First-principles data

| Formula | Case | Method | Remark | Result |
|---|---|---|---|---|
| H/Si(110) surface, H-covered everywhere but the reaction site | reaction Si3H8(g) → SiH(SiH3)2* + H* (dissociative adsorption) at two bonded surface atoms (bare Si and bare Si), 1.25 nm² cell | HSE06-D3(BJ)//r2SCAN+rVV10 with a CCSD(T) cluster correction | not checked against measurements | pre-reaction adsorption energy, negative when bound -0.65 eV; energy of reaction, from isolated reactants to product -2.66 eV |
| α-quartz SiO$_{2}$(0001) with 9.7 OH per nm², all in geminal Si(OH)2 pairs | etch step (*O)2SiF2 + HF(g) → (*O)SiF3 + *OH (HF breaking the Si-O back bond, with a neighbouring group of the surface as the proton's relay), 1.44 nm² cell | rev-vdW-DF2//r2SCAN+rVV10 | not checked against measurements | binding energy of the reactant on the surface before reaction (negative if bound) -0.51 eV; reaction energy referenced to the separated reactants 0.11 eV; minimum ΔE$_{rxn}$ over the sites sampled (separated reactants → product) -0.29 eV |